First-principles data

tetragonal CaAg2Zn2 (I4/mmm) by SevenNet-l3i5 (machine-learned potential) => lowest optical phonon at the zone centre (negative if imaginary) 70.26 cm⁻¹
tetragonal Hf3Se2 (I4/mmm), uniaxial strain ε = +1.5% along [110] by rVV10 => lowest optical phonon at the zone centre (negative if imaginary) 67.91 cm⁻¹
TiPt6Pd (P4/mmm), at 15 GPa by HSE06 => lowest optical phonon at the zone centre (negative if imaginary) 94.59 cm⁻¹
spinel CdRh2O4 by PBEsol => lowest optical phonon at the zone centre (negative if imaginary) 117.9 cm⁻¹, mean lattice thermal conductivity at 300 K 21.27 W/(m K), mean lattice thermal conductivity at 300 K with a single isotope of each element 21.52 W/(m K)
B19 WIr (Pmma), under biaxial strain of -0.75% in the (100) plane by r2SCAN => lowest optical phonon at the zone centre (negative if imaginary) 90.29 cm⁻¹
c-Zr3N4 by r2SCAN => lowest optical phonon at the zone centre (negative if imaginary) 126.6 cm⁻¹
tetragonal TiNb2CN2 (I4mm) by PBEsol => lowest optical phonon at the zone centre (negative if imaginary) 162.8 cm⁻¹
Hf2S3Se (Pm), -1.5% biaxial strain in the (100) plane by rVV10 => lowest optical phonon at the zone centre (negative if imaginary) 55.19 cm⁻¹
monoclinic BaMgB2O5 (C2), under biaxial strain of -0.5% in the (100) plane by HSE06 => lowest optical phonon at the zone centre (negative if imaginary) 105.5 cm⁻¹
rhombohedral BaRhCl6 (R-3m) by SevenNet-l3i5 (machine-learned potential) => lowest optical phonon at the zone centre (negative if imaginary) -31.47 cm⁻¹
rhombohedral BaSrPtGa (R3m), external pressure of 2 GPa by HSE06 => lowest optical phonon at the zone centre (negative if imaginary) 54.65 cm⁻¹
AgCuHgSnS4 (I-4) by MACE-MPA-0 (machine-learned potential) => lowest optical phonon at the zone centre (negative if imaginary) 35.59 cm⁻¹
HfGeO4 (I41/a), -1.2% uniaxial strain along [100] by PBEsol => lowest optical phonon at the zone centre (negative if imaginary) 139.4 cm⁻¹, mean electronic relative permittivity 4.746, long-wavelength refractive index (mean over directions) 2.179
K2FeGeTe4 (I-42m), +1% uniaxial strain along [001], other dimensions held by PBEsol => lowest optical phonon at the zone centre (negative if imaginary) 43.75 cm⁻¹
tau-MnAl, under biaxial strain of -2.4% in the (110) plane by HSE03 (remark: doubtful) => lowest optical phonon at the zone centre (negative if imaginary) 251.6 cm⁻¹
orthorhombic MgTi2Pt2 (Immm) by PET-OMat-S (machine-learned potential) => lowest optical phonon at the zone centre (negative if imaginary) 89.29 cm⁻¹